DFT results

r2SCAN+rVV10 predicts that the added Ni atom (originally bonded to 3 Ni) carrying 2 CO on Ni(111) surface with an adatom (1.30 nm² supercell) has a Bader charge of the Ni atom of 0.58 e, a total Bader charge of the ligands of -1.29 e, an outward displacement of the Ni atom of 0.07 Å, a length of the Ni atom's shortest bond to the surface of 2.29 Å and a number of the Ni atom's remaining bonds to the surface of 3. r2SCAN+rVV10 gives a Ni substitutional on As in monoclinic As₂Se₃ (4e site, 3-fold Se coordination, ⟨d⟩ = 2.42 Å) (remark: this charge state isn't settled) a Bader charge of the Ni atom (defect charge +1) of 0.51 e. r²SCAN predicts that a Ni interstitial in tetragonal MgF₂ has a Bader charge of the Ni atom (defect charge +2) of 1.40 e, a Bader charge of the Ni atom (defect charge +1) of 0.74 e, a Bader charge of the Ni atom (defect charge 0) of 0.05 e, a Bader charge of the Ni atom (defect charge -1) of -0.54 e and a Bader charge of the Ni atom (defect charge -2) of -1.28 e.